Calculated properties

| formula | symmetry | lab value | theory | result |
|---|---|---|---|---|
| AgMgInSe3 | C222_1 | - | DFT (r2SCAN) | mass per unit volume 4.88 g cm⁻³; decomposition energy ΔE_d (compound minus competing phases) 7 meV per atom; cohesive energy 3.27 eV atom⁻¹ |
| Cd3BeO4 | Pmn2_1 | - | DFT (r2SCAN) | mass per unit volume 6.46 g cm⁻³; decomposition energy ΔE_d (compound minus competing phases) 107 meV per atom; cohesive energy 3.88 eV atom⁻¹ |
| CuGeSiP3 | Cc | - | r²SCAN+rVV10 | mass per unit volume 3.89 g cm⁻³; decomposition energy ΔE_d (compound minus competing phases) 2 meV per atom; cohesive energy 4.14 eV atom⁻¹ |
| MgZr3C2 | P6_3/mmc | - | DFT (r2SCAN) | mass per unit volume 5.18 g cm⁻³; decomposition energy ΔE_d (compound minus competing phases) 21 meV per atom; cohesive energy 6.38 eV atom⁻¹; density of states at the Fermi level 0.46 per eV per atom |
| Y3CuGeSe7 | P6_3 | density 5.773 g/cm³ (hexagonal, calculated from X-ray cell) | DFT (r2SCAN) | mass per unit volume 5.63 g cm⁻³; decomposition energy ΔE_d (compound minus competing phases) 11 meV per atom; cohesive energy 4.64 eV atom⁻¹ |
| Sn3Te4 | R-3m | - | hybrid DFT (HSE06) | mass per unit volume 6.36 g cm⁻³; decomposition energy ΔE_d (compound minus competing phases) 19 meV per atom |
| ScNi2Ge | Pnma | - | DFT (r2SCAN) | mass per unit volume 6.86 g cm⁻³; decomposition energy ΔE_d (compound minus competing phases) 41 meV per atom; cohesive energy 4.91 eV atom⁻¹; density of states at the Fermi level 0.39 per eV per atom |
| Cr23C6-type Fe23C6 | - | - | DFT (r2SCAN) | mass per unit volume 7.73 g cm⁻³; decomposition energy ΔE_d (compound minus competing phases) 103 meV per atom; cohesive energy 5.17 eV atom⁻¹; density of states at the Fermi level 0.46 per eV per atom |
| Cd2GeSiAs4 | I-4 | - | DFT (r2SCAN) | mass per unit volume 5.28 g cm⁻³; decomposition energy ΔE_d (compound minus competing phases) 0 meV per atom; cohesive energy 2.95 eV atom⁻¹ |
| Fe7Co | Im-3m | - | DFT (r2SCAN) | mass per unit volume 8.09 g cm⁻³; decomposition energy ΔE_d (compound minus competing phases) 8 meV per atom; cohesive energy 4.73 eV atom⁻¹; density of states at the Fermi level 0.74 per eV per atom |
| MgAu2Ga2 | P63/mmc | - | DFT (r2SCAN) | mass per unit volume 9.44 g cm⁻³; decomposition energy ΔE_d (compound minus competing phases) 22 meV per atom; cohesive energy 3.20 eV atom⁻¹; density of states at the Fermi level 0.37 per eV per atom |
| CeMnTeO6 | P-31c | - | r²SCAN+U | mass per unit volume 5.90 g cm⁻³; decomposition energy ΔE_d (compound minus competing phases) 34 meV per atom |